Simulation summary

When amorphous Co–Zr–B alloy (76 at.% Co, 11 at.% Zr and 13 at.% B) is calculated with DFT-r2SCAN (remark: a learned potential made the glass; this method failed its lab check), the vibrational thermal conductivity at 300 K is 0.81 W/(m K).

When amorphous Co54Fe31Hf15 is calculated with DFT-r2SCAN (remark: a learned potential made the glass; some cells are partly ordered; this method failed its lab check), the vibrational thermal conductivity at 300 K is 0.67 W/(m K).

We ran DFT-r2SCAN on amorphous Fe–Co–Ta alloy (55 at.% Fe, 34 at.% Co and 11 at.% Ta) (remark: a learned potential made the glass; some cells are partly ordered; this method failed its lab check) and found that its vibrational thermal conductivity at 300 K is 0.79 W/(m K).

When amorphous Ni–Fe–B alloy (57 at.% Ni, 33 at.% Fe and 10 at.% B) is calculated with DFT-r2SCAN (remark: a learned potential made the glass; this method failed its lab check), the vibrational thermal conductivity at 300 K is 1 W/(m K).

When amorphous Fe–Co–Nb alloy (51 at.% Fe, 36 at.% Co and 13 at.% Nb) is calculated with DFT-r2SCAN (remark: a learned potential made the glass; some cells are partly ordered; this method failed its lab check), the vibrational thermal conductivity at 300 K is 0.88 W/(m K).

We ran DFT-r2SCAN on amorphous Co–Fe–Sc–B alloy (68 at.% Co, 18 at.% Fe, 5 at.% Sc and 9 at.% B) (remark: a learned potential made the glass; this method failed its lab check) and found that its vibrational thermal conductivity at 300 K is 0.91 W/(m K).

We ran DFT-r2SCAN on amorphous Co–Fe–Y–B alloy (67 at.% Co, 11 at.% Fe, 10 at.% Y and 12 at.% B) (remark: a learned potential made the glass; this method failed its lab check) and found that its vibrational thermal conductivity at 300 K is 0.76 W/(m K).

When amorphous Fe–Si–B alloy (76 at.% Fe, 13 at.% Si and 11 at.% B) is calculated with DFT-r2SCAN (remark: a learned potential made the glass; this method failed its lab check), the vibrational thermal conductivity at 300 K is 0.88 W/(m K).

When amorphous Fe–Ta–B alloy (82 at.% Fe, 6 at.% Ta and 12 at.% B) is calculated with DFT-r2SCAN (remark: a learned potential made the glass; this method failed its lab check), the vibrational thermal conductivity at 300 K is 0.85 W/(m K).

We ran DFT-r2SCAN on amorphous Co–Cr–Zr alloy (61 at.% Co, 26 at.% Cr and 13 at.% Zr) (remark: a learned potential made the glass; this method failed its lab check) and found that its vibrational thermal conductivity at 300 K is 0.81 W/(m K).

We ran DFT-r2SCAN on amorphous cobalt-hafnium alloy (90 at.% Co and 10 at.% Hf) (remark: a learned potential made the glass; some cells are partly ordered; this method failed its lab check) and found that its vibrational thermal conductivity at 300 K is 0.80 W/(m K).

We ran DFT-r2SCAN on amorphous Co–Nb–Fe alloy (73 at.% Co, 14 at.% Nb and 13 at.% Fe) (remark: a learned potential made the glass; this method failed its lab check) and found that its vibrational thermal conductivity at 300 K is 0.91 W/(m K).

When amorphous Fe–Y–B alloy (60 at.% Fe, 8 at.% Y and 32 at.% B) is calculated with DFT-r2SCAN (remark: a learned potential made the glass; this method failed its lab check), the vibrational thermal conductivity at 300 K is 0.68 W/(m K).

When amorphous Co–Fe–B alloy (38 at.% Co, 38 at.% Fe and 24 at.% B) is calculated with DFT-r2SCAN (remark: a learned potential made the glass; this method failed its lab check), the vibrational thermal conductivity at 300 K is 0.90 W/(m K).

We ran DFT-r2SCAN on amorphous Co57Ni27Y16 (remark: a learned potential made the glass; this method failed its lab check) and found that its vibrational thermal conductivity at 300 K is 0.74 W/(m K).

We ran DFT-r2SCAN on amorphous Co–Ta–B alloy (75 at.% Co, 5 at.% Ta and 20 at.% B) (remark: a learned potential made the glass; this method failed its lab check) and found that its vibrational thermal conductivity at 300 K is 0.86 W/(m K).

When amorphous Fe–Hf–B alloy (61 at.% Fe, 19 at.% Hf and 20 at.% B) is calculated with DFT-r2SCAN (remark: a learned potential made the glass; this method failed its lab check), the vibrational thermal conductivity at 300 K is 0.54 W/(m K).

We ran DFT-r2SCAN on amorphous Co–Ni–B alloy (62 at.% Co, 5 at.% Ni and 33 at.% B) (remark: a learned potential made the glass; this method failed its lab check) and found that its vibrational thermal conductivity at 300 K is 0.91 W/(m K).

We ran DFT-r2SCAN on amorphous Fe–Ta–Si–P alloy (72 at.% Fe, 7 at.% Ta, 14 at.% Si and 7 at.% P) (remark: a learned potential made the glass; some cells are partly ordered; this method failed its lab check) and found that its vibrational thermal conductivity at 300 K is 0.76 W/(m K).

When amorphous Fe–Nb–B alloy (57 at.% Fe, 18 at.% Nb and 25 at.% B) is calculated with DFT-r2SCAN (remark: a learned potential made the glass; this method failed its lab check), the vibrational thermal conductivity at 300 K is 0.75 W/(m K).

We ran DFT-r2SCAN on amorphous Fe–Co–Cr–Nb alloy (30 at.% Fe, 27 at.% Co, 27 at.% Cr and 16 at.% Nb) (remark: a learned potential made the glass; some cells are partly ordered; this method failed its lab check) and found that its vibrational thermal conductivity at 300 K is 0.82 W/(m K).

We ran DFT-r2SCAN on amorphous Co–Zr–B alloy (86 at.% Co, 7 at.% Zr and 7 at.% B) (remark: a learned potential made the glass; this method failed its lab check) and found that its vibrational thermal conductivity at 300 K is 0.91 W/(m K).

When amorphous Co–Zr–B alloy (69 at.% Co, 7 at.% Zr and 24 at.% B) is calculated with DFT-r2SCAN (remark: a learned potential made the glass; this method failed its lab check), the vibrational thermal conductivity at 300 K is 0.84 W/(m K).

We ran DFT-r2SCAN on amorphous Fe–Co–Si–B alloy (61 at.% Fe, 16 at.% Co, 11 at.% Si and 12 at.% B) (remark: a learned potential made the glass; this method failed its lab check) and found that its vibrational thermal conductivity at 300 K is 0.92 W/(m K).